Calculated properties

| compound | system | method | remark | ΔEB(O 1s, initial state) with respect to the pristine-film O average [eV] | change in the atom's initial-state O 1s binding energy on introducing the defect [eV] |
|---|---|---|---|---|---|
| amorphous InGaZnO4 of low density (4.75 g/cm³) | O atom (neighbours Zn at 1.85 Å (which has 3 O), Ga at 1.90 Å (4 O), In at 2.12 Å (3 O); 2.68 Å from the defect) at an O vacancy (charge 0; the missing O was bonded to 2 In and 1 Zn; nearest metals In at 2.1 Å, In at 2.2 Å, Zn at 2.5 Å, Zn at 2.8 Å and Zn at 3.6 Å) | r2SCAN | not checked against measurements; a learned potential made the glass; with the core hole its sign may differ | 0.42 | 0.70 |